First-principles data

PBEsol on r2SCAN+rVV10 geometries predicts that a short-circuited metal-insulator-metal stack (metal: Ag(001), insulator: wurtzite AlN(0001)) (8-cation-layer film, fcc Ag electrodes strained to the film's lattice, monodomain, sharp interfaces) (remark: the same calculation in HSE06 missed its lab check; the electrode is strained by up to 7.0%; an electrode reconstructed) has an n-type SBH (polarization away from the interface) of 3.42 eV, a conduction-band offset from the electrode Fermi level (P toward the interface) of 2.05 eV, a φBp at the interface where P points from the electrode into the film of 0.76 eV and an EF − EV at the interface that the polarisation points towards of 2.13 eV.

RPBE on r2SCAN+rVV10 geometries gives polar o-phase (Pca21) Hf0.5Zr0.5O2(001) with RuAl(110) top and bottom contacts shorted together (8 cation layers, ordered alloy, CsCl-structure RuAl lattice-matched to the film, abrupt monodomain, P measured from cubic fluorite, top interface with an extra 1/2 N per outermost cation, polarization directed toward the top interface) (remark: the same calculation in HSE06 missed its lab check) an n-type SBH (polarization away from the interface) of 1.42 eV, a conduction-band offset from the electrode Fermi level (P toward the interface) of 1.24 eV, a φBp at the interface where P points from the electrode into the film of 2.75 eV and an EF − EV at the interface that the polarisation points towards of 2.93 eV.

HSE06 band edges on the r2SCAN+rVV10 line-up gives the Mo/o-Hf0.5Zr0.5O2/Mo stack in short circuit ((001)-oriented Pca2_1 film, (110)-oriented metal) (8 cation planes thick, ordered alloy, bcc Mo strained to fit the film, single domain, polarization counted from cubic fluorite, with Sn in place of all the outermost cations at its top interface, polarized away from the top interface) (remark: this method missed its lab check; an interface reacted) an n-type SBH (polarization away from the interface) of 2.80 eV, a conduction-band offset from the electrode Fermi level (P toward the interface) of 1.92 eV, a φBp at the interface where P points from the electrode into the film of 2.95 eV and an EF − EV at the interface that the polarisation points towards of 3.83 eV.

HSE06 band edges on the r2SCAN+rVV10 line-up gives a shorted capacitor of tetragonal (P4mm) KNbO3 (001) between Ir(001) electrodes (16 cation planes thick, ending in NbO2 below and KO above, fcc Ir strained to fit the film, abrupt single-domain model, polarized toward the top interface, reached by spontaneous reversal from the opposite polarity) (remark: this method missed its lab check; sensitive to the k-mesh; a band edge is near the Fermi level in r2SCAN+rVV10, so carriers may spill into the film) an n-type SBH (polarization away from the interface) of 0.46 eV, a conduction-band offset from the electrode Fermi level (P toward the interface) of 0.17 eV, a φBp at the interface where P points from the electrode into the film of 2.46 eV and an EF − EV at the interface that the polarisation points towards of 2.74 eV.

r2SCAN+rVV10 gives a short-circuited TaN(111)/Hf0.5Zr0.5O2(001)/TaN(111) capacitor with a polar Pca2_1 film and Ta-terminated electrodes (8 cation planes thick, ordered alloy, rock-salt TaN strained to fit the film, abrupt single-domain model, polarization counted from cubic fluorite, with 1 O removed for each outermost cation at its top interface, polarized toward the top interface) (remark: the same calculation in HSE06 missed its lab check; an electrode reconstructed) an n-type SBH (polarization away from the interface) of 0.94 eV, a conduction-band offset from the electrode Fermi level (P toward the interface) of 0.50 eV, a φBp at the interface where P points from the electrode into the film of 3.65 eV and an EF − EV at the interface that the polarisation points towards of 4.09 eV.

LDA on r2SCAN+rVV10 geometries gives the short-circuited WN/wz-Al0.86Sc0.14N/WN heterostructure (N-terminated electrodes, all layers (0001)-oriented) (t = 8 cation layers, ordered zigzag chains of minority cations, WN (NiAs type) strained to film, monodomain, abrupt interfaces) (remark: the same calculation in HSE06 missed its lab check; an electrode reconstructed) an n-type SBH (polarization away from the interface) of 2.58 eV, a conduction-band offset from the electrode Fermi level (P toward the interface) of 2.86 eV, a φBp at the interface where P points from the electrode into the film of 0.78 eV and an EF − EV at the interface that the polarisation points towards of 0.51 eV.

LDA on r2SCAN+rVV10 geometries gives a wurtzite-phase Al0.67Sc0.33N (0001) layer between two grounded Ru (0001) contacts (8 cation planes thick, ordered alloy with zigzag chains of the rarer cation, hcp Ru strained to fit the film, abrupt single-domain model, with 2/3 N added for each outermost cation at its top interface, polarized away from the top interface) (remark: the same calculation in HSE06 missed its lab check) an n-type SBH (polarization away from the interface) of 1.99 eV, a conduction-band offset from the electrode Fermi level (P toward the interface) of 1.27 eV, a φBp at the interface where P points from the electrode into the film of 0.60 eV and an EF − EV at the interface that the polarisation points towards of 1.32 eV.

PBEsol on r2SCAN+rVV10 geometries gives a short-circuited metal-insulator-metal stack (metal: Rh(111), insulator: wurtzite Zn0.67Mg0.33O(0001)) (8 cation layers, ordered zigzag chains of the minority cation, mismatch taken up by straining the fcc Rh, abrupt interfaces, no domain walls) (remark: the same calculation in HSE06 missed its lab check; a band edge is near the Fermi level in r2SCAN+rVV10, so carriers may spill into the film) an n-type SBH (polarization away from the interface) of -0.06 eV, a conduction-band offset from the electrode Fermi level (P toward the interface) of 0.50 eV, a φBp at the interface where P points from the electrode into the film of 1.68 eV and an EF − EV at the interface that the polarisation points towards of 1.11 eV.

HSE06 band edges on the r2SCAN+rVV10 line-up gives a short-circuited metal-insulator-metal stack (metal: V(110), insulator: wurtzite Al0.75Sc0.25N(0001)) (8 cation layers, ordered zigzag-chain alloy, bcc V electrodes lattice-matched to the film, monodomain) (remark: this method missed its lab check; the electrode is strained by up to 5.3%; an interface reacted) an n-type SBH (polarization away from the interface) of 1.47 eV, a conduction-band offset from the electrode Fermi level (P toward the interface) of 2.08 eV, a φBp at the interface where P points from the electrode into the film of 3.62 eV and an EF − EV at the interface that the polarisation points towards of 3.02 eV.

r2SCAN+rVV10 gives a short-circuited TiN(111)/Hf0.5Zr0.5O2(001)/TiN(111) capacitor with a polar Pca2_1 film and Ti-terminated electrodes (8-cation-layer single-domain film, chemically ordered alloy, rock-salt TiN electrodes strained to match it, abrupt interfaces, polarization relative to cubic fluorite, O-enriched top interface (1/2 atom added per outermost cation), polarized toward the bottom electrode) (remark: the same calculation in HSE06 missed its lab check; the film became distorted at an interface) an n-type SBH (polarization away from the interface) of 0.75 eV and a conduction-band offset from the electrode Fermi level (P toward the interface) of 0.38 eV.

RPBE on r2SCAN+rVV10 geometries gives a shorted capacitor of polar (Pca21) Hf0.5Zr0.5O2 (001) between O-ended IrO2(100) electrodes (8 cation planes thick, ordered alloy, rutile IrO2 strained to fit the film, abrupt single-domain model, polarization counted from cubic fluorite, with 1/2 O removed for each outermost cation at its top interface, polarized toward the top interface) (remark: the same calculation in HSE06 missed its lab check; an electrode reconstructed; the film became distorted at an interface) an n-type SBH (polarization away from the interface) of 3.24 eV, a conduction-band offset from the electrode Fermi level (P toward the interface) of 1.51 eV, a φBp at the interface where P points from the electrode into the film of 0.91 eV and an EF − EV at the interface that the polarisation points towards of 2.63 eV.

LDA on r2SCAN+rVV10 geometries predicts that a metal–ferroelectric–metal stack (P4mm PbZr0.5Ti0.5O3 (001) film, TiC (001) electrodes, short-circuited) (17 cation planes thick, ending in (Zr,Ti)O2, ordered alloy, rock-salt TiC strained to fit the film, abrupt single-domain model) (remark: the same calculation in HSE06 missed its lab check; the electrode is strained by up to 7.7%; carriers spilled into the film in r2SCAN+rVV10, so barriers and fields reflect a pinned band edge, not the interface) has an n-type SBH (polarization away from the interface) of 0.84 eV, a conduction-band offset from the electrode Fermi level (P toward the interface) of -0.21 eV, a φBp at the interface where P points from the electrode into the film of 1.52 eV and an EF − EV at the interface that the polarisation points towards of 2.57 eV.

LDA on r2SCAN+rVV10 geometries predicts that a Pca2_1 HfO2(111) ferroelectric capacitor with Ag(111) electrodes under short-circuit boundary conditions (monodomain ferroelectric 6 cation layers thick, fcc Ag strained to be commensurate with it, sharp interfaces, zero of polarization at cubic fluorite) (remark: the same calculation in HSE06 missed its lab check; the electrode is strained by up to 7.0%; an electrode reconstructed) has an n-type SBH (polarization away from the interface) of 1.64 eV, a conduction-band offset from the electrode Fermi level (P toward the interface) of 1.05 eV, a φBp at the interface where P points from the electrode into the film of 2.63 eV and an EF − EV at the interface that the polarisation points towards of 3.22 eV.

r2SCAN+rVV10 predicts that a hexagonal wurtzite Al0.67Sc0.33N(0001) slab between the Ti-terminated (111) surfaces of two TiN electrodes shorted together (8 cation planes thick, ordered alloy with zigzag chains of the rarer cation, rock-salt TiN strained to fit the film, single domain, with 1/3 F added for each outermost cation at its top interface, polarized away from the top interface) (remark: the same calculation in HSE06 missed its lab check; the electrode is strained by up to 5.6%; an interface reacted; a band edge is near the Fermi level in r2SCAN+rVV10, so carriers may spill into the film) has an n-type SBH (polarization away from the interface) of 0.30 eV, a conduction-band offset from the electrode Fermi level (P toward the interface) of 1.79 eV, a φBp at the interface where P points from the electrode into the film of 3.00 eV and an EF − EV at the interface that the polarisation points towards of 1.51 eV.

LDA on r2SCAN+rVV10 geometries gives a shorted capacitor of polar (Pca21) ZrO2 (001) between SrO-ended SrVO3(001) electrodes (8 cation planes thick, cubic perovskite SrVO3 strained to fit the film, abrupt single-domain model, polarization counted from cubic fluorite) (remark: the same calculation in HSE06 missed its lab check; the electrode is strained by up to 6.3%; sensitive to spin) an n-type SBH (polarization away from the interface) of 1.20 eV, a conduction-band offset from the electrode Fermi level (P toward the interface) of 1.78 eV, a φBp at the interface where P points from the electrode into the film of 2.59 eV and an EF − EV at the interface that the polarisation points towards of 2.01 eV.

PBEsol with a finer k-mesh on r2SCAN+rVV10 geometries gives the short-circuited Au/PbTiO3/Au heterostructure (tetragonal P4mm film, all layers (001)-oriented) (16 cation planes, lower termination TiO2, upper termination PbO, face-centered cubic Au epitaxially strained to the film, no intermixing, single domain, P away from the lower interface) (remark: the same calculation in HSE06 missed its lab check; the electrode is strained by up to 5.7%; a band edge may be pinned at the Fermi level) an n-type SBH (polarization away from the interface) of 1.08 eV, a conduction-band offset from the electrode Fermi level (P toward the interface) of 0.26 eV, a φBp at the interface where P points from the electrode into the film of 0.57 eV and an EF − EV at the interface that the polarisation points towards of 1.39 eV.

PBEsol with a finer k-mesh on r2SCAN+rVV10 geometries predicts that a shorted capacitor of tetragonal (P4mm) PbZr0.5Ti0.5O3 (001) between Au(001) electrodes (17 cation planes thick, ending in (Zr,Ti)O2, ordered alloy, fcc Au strained to fit the film, abrupt single-domain model) (remark: the same calculation in HSE06 missed its lab check; sensitive to the k-mesh) has an n-type SBH (polarization away from the interface) of 1.54 eV, a conduction-band offset from the electrode Fermi level (P toward the interface) of 0.44 eV, a φBp at the interface where P points from the electrode into the film of 0.87 eV and an EF − EV at the interface that the polarisation points towards of 1.97 eV.

HSE06 band edges on the r2SCAN+rVV10 line-up gives a shorted capacitor of polar (Pca21) HfO2 (001) between VO2-ended SrVO3(001) electrodes (8 cation planes thick, cubic perovskite SrVO3 strained to fit the film, abrupt single-domain model, polarization counted from cubic fluorite) (remark: this method missed its lab check; the electrode is strained by up to 7.2%; an electrode reconstructed; sensitive to spin) an n-type SBH (polarization away from the interface) of 2.82 eV, a conduction-band offset from the electrode Fermi level (P toward the interface) of 3.67 eV, a φBp at the interface where P points from the electrode into the film of 3.36 eV and an EF − EV at the interface that the polarisation points towards of 2.50 eV.

PBEsol on r2SCAN+rVV10 geometries gives a short-circuited LaNiO3(001)/Hf0.5Zr0.5O2(001)/LaNiO3(001) capacitor with a polar Pca2_1 film and LaO-terminated electrodes (8 cation planes thick, ordered alloy, cubic perovskite LaNiO3 strained to fit the film, abrupt single-domain model, polarization counted from cubic fluorite) (remark: the same calculation in HSE06 missed its lab check; the electrode is strained by up to 6.2%; an electrode reconstructed) an n-type SBH (polarization away from the interface) of 2.70 eV, a conduction-band offset from the electrode Fermi level (P toward the interface) of 2.35 eV, a φBp at the interface where P points from the electrode into the film of 1.31 eV and an EF − EV at the interface that the polarisation points towards of 1.65 eV.

HSE06 band edges on the r2SCAN+rVV10 line-up gives a shorted capacitor of wurtzite Al0.67Sc0.33N (0001) on Pt(111) and under Pd(111) (8 cation planes thick, ordered alloy with zigzag chains of the rarer cation, fcc Pt and fcc Pd strained to fit the film, abrupt single-domain model, polarized away from the top interface) (remark: this method missed its lab check) an n-type SBH (polarization away from the interface) of 2.39 eV, a conduction-band offset from the electrode Fermi level (P toward the interface) of 2.49 eV, a φBp at the interface where P points from the electrode into the film of 1.82 eV and an EF − EV at the interface that the polarisation points towards of 1.72 eV.

PBEsol with a finer k-mesh on r2SCAN+rVV10 geometries predicts that a shorted capacitor of tetragonal (P4mm) PbZr0.5Ti0.5O3 (001) between V(001) electrodes (17 cation planes thick, ending in PbO, ordered alloy, bcc V strained to fit the film, single domain) (remark: the same calculation in HSE06 missed its lab check; the electrode is strained by up to 5.3%; an interface reacted) has an n-type SBH (polarization away from the interface) of 0.74 eV, a conduction-band offset from the electrode Fermi level (P toward the interface) of 0.43 eV, a φBp at the interface where P points from the electrode into the film of 1.65 eV and an EF − EV at the interface that the polarisation points towards of 1.97 eV.

PBEsol with a finer k-mesh on r2SCAN+rVV10 geometries gives a short-circuited RuO2(100)/Hf0.5Zr0.5O2(001)/RuO2(100) capacitor with a polar Pca2_1 film and O-terminated electrodes (8 cation planes thick, ordered alloy, rutile RuO2 strained to fit the film, abrupt single-domain model, polarization counted from cubic fluorite, with 1/2 N added for each outermost cation at its top interface, polarized toward the top interface) (remark: the same calculation in HSE06 missed its lab check; sensitive to spin) an n-type SBH (polarization away from the interface) of 3.20 eV, a conduction-band offset from the electrode Fermi level (P toward the interface) of 2.91 eV, a φBp at the interface where P points from the electrode into the film of 0.90 eV and an EF − EV at the interface that the polarisation points towards of 1.19 eV.

r2SCAN+rVV10 gives a shorted capacitor of wurtzite Al0.67Sc0.33N (0001) between Pt(111) electrodes (8 cation planes thick, ordered alloy with zigzag chains of the rarer cation, fcc Pt strained to fit the film, abrupt single-domain model, with Nb in place of the metal of the electrode's first plane at its top interface, polarized away from the top interface) (remark: the same calculation in HSE06 missed its lab check; an electrode reconstructed) an n-type SBH (polarization away from the interface) of 0.83 eV, a conduction-band offset from the electrode Fermi level (P toward the interface) of 2.28 eV, a φBp at the interface where P points from the electrode into the film of 2.57 eV and an EF − EV at the interface that the polarisation points towards of 1.13 eV.

RPBE on r2SCAN+rVV10 geometries predicts that a shorted capacitor of tetragonal (P4mm) PbZr0.5Ti0.5O3 (001) between Cu(001) electrodes (16 cation planes thick, ending in (Zr,Ti)O2 below and PbO above, ordered alloy, fcc Cu strained to fit the film, single domain, polarized toward the top interface) (remark: the same calculation in HSE06 missed its lab check) has an n-type SBH (polarization away from the interface) of 1.24 eV, a conduction-band offset from the electrode Fermi level (P toward the interface) of 0.78 eV, a φBp at the interface where P points from the electrode into the film of 1.26 eV and an EF − EV at the interface that the polarisation points towards of 1.71 eV.

PBEsol on r2SCAN+rVV10 geometries predicts that the W/o-HfO2/W stack in short circuit ((001)-oriented Pca2_1 film, (110)-oriented metal) (8 cation planes thick, bcc W strained to fit the film, abrupt single-domain model, polarization counted from cubic fluorite, with 1/2 N added for each outermost cation at its top interface, polarized toward the top interface) (remark: the same calculation in HSE06 missed its lab check) has an n-type SBH (polarization away from the interface) of 1.53 eV, a conduction-band offset from the electrode Fermi level (P toward the interface) of 1.72 eV, a φBp at the interface where P points from the electrode into the film of 2.87 eV and an EF − EV at the interface that the polarisation points towards of 2.68 eV.

PBEsol with a finer k-mesh on r2SCAN+rVV10 geometries gives the Cr/o-ZrO2/Cr stack in short circuit ((001)-oriented Pca2_1 film, (110)-oriented metal) (8-cation-layer film, bcc-Cr strained to the film lattice, abrupt monodomain model, polarization referenced to the cubic fluorite phase) (remark: the same calculation in HSE06 missed its lab check) an n-type SBH (polarization away from the interface) of 1.13 eV, a conduction-band offset from the electrode Fermi level (P toward the interface) of 0.97 eV, a φBp at the interface where P points from the electrode into the film of 2.74 eV and an EF − EV at the interface that the polarisation points towards of 2.89 eV.

LDA on r2SCAN+rVV10 geometries predicts that the Ru/o-ZrO2/Ru stack in short circuit ((111)-oriented Pca2_1 film, (0001)-oriented metal) (8 cation layers thick, hcp Ru strained to match the film, abrupt interfaces, single domain, polarization relative to cubic fluorite) (remark: the same calculation in HSE06 missed its lab check) has an n-type SBH (polarization away from the interface) of 1.34 eV, a conduction-band offset from the electrode Fermi level (P toward the interface) of 1.56 eV, a φBp at the interface where P points from the electrode into the film of 2.44 eV and an EF − EV at the interface that the polarisation points towards of 2.21 eV.

r2SCAN+rVV10 predicts that a shorted capacitor of wurtzite ZnO (0001) between Zr(0001) electrodes (8 cation planes thick, hcp Zr strained to fit the film, single domain) (remark: the same calculation in HSE06 missed its lab check; an interface reacted; sensitive to the k-mesh; a band edge is near the Fermi level in r2SCAN+rVV10, so carriers may spill into the film) has an n-type SBH (polarization away from the interface) of -0.18 eV, a conduction-band offset from the electrode Fermi level (P toward the interface) of -0.27 eV, a φBp at the interface where P points from the electrode into the film of 1.37 eV and an EF − EV at the interface that the polarisation points towards of 1.46 eV.

PBEsol in Quantum ESPRESSO on r2SCAN+rVV10 geometries predicts that tetragonal-phase (P4mm) BaTiO3(001) with VO2-terminated SrVO3(001) top and bottom contacts shorted together (ferroelectric thickness 17 cation layers, BaO terminal planes, cubic perovskite SrVO3 contacts strained to match the film, ideally abrupt interfaces, one domain) (remark: the same calculation in HSE06 missed its lab check; carriers spilled into the film in r2SCAN+rVV10, so barriers and fields reflect a pinned band edge, not the interface) has an n-type SBH (polarization away from the interface) of 0.36 eV, a conduction-band offset from the electrode Fermi level (P toward the interface) of -0.18 eV, a φBp at the interface where P points from the electrode into the film of 1.45 eV and an EF − EV at the interface that the polarisation points towards of 1.99 eV.

LDA on r2SCAN+rVV10 geometries predicts that the Ru/o-Hf0.5Zr0.5O2/Ru stack in short circuit ((111)-oriented Pca2_1 film, (0001)-oriented metal) (6 cation planes thick, ordered alloy, hcp Ru strained to fit the film, abrupt single-domain model, polarization counted from cubic fluorite, with Ge in place of all the outermost cations at its top interface, polarized toward the top interface) (remark: the same calculation in HSE06 missed its lab check; the film became distorted at an interface) has an n-type SBH (polarization away from the interface) of 1.51 eV, a conduction-band offset from the electrode Fermi level (P toward the interface) of 1.96 eV, a φBp at the interface where P points from the electrode into the film of 2.44 eV and an EF − EV at the interface that the polarisation points towards of 1.99 eV.

PBEsol on r2SCAN+rVV10 geometries predicts that the short-circuited Rh/PbZr0.5Ti0.5O3/Rh heterostructure (tetragonal P4mm film, all layers (001)-oriented) (d = 17 cation planes, PbO termination, ordered cation distribution, fcc Rh strained onto the film lattice, single-domain state) (remark: the same calculation in HSE06 missed its lab check; the electrode is strained by up to 6.0%; an interface reacted) has an n-type SBH (polarization away from the interface) of 1.02 eV, a conduction-band offset from the electrode Fermi level (P toward the interface) of 1.05 eV, a φBp at the interface where P points from the electrode into the film of 1.37 eV and an EF − EV at the interface that the polarisation points towards of 1.34 eV.

LDA on r2SCAN+rVV10 geometries gives a hexagonal wurtzite ZnO(0001) slab between the Ta-terminated (111) surfaces of two TaC electrodes shorted together (monodomain film 8 cation layers thick, rock-salt-type TaC strained into registry with it) (remark: the same calculation in HSE06 missed its lab check; an interface reacted; sensitive to the k-mesh; carriers spilled into the film in r2SCAN+rVV10, so barriers and fields reflect a pinned band edge, not the interface) an n-type SBH (polarization away from the interface) of -1.01 eV, a conduction-band offset from the electrode Fermi level (P toward the interface) of -0.26 eV, a φBp at the interface where P points from the electrode into the film of 1.76 eV and an EF − EV at the interface that the polarisation points towards of 1.01 eV.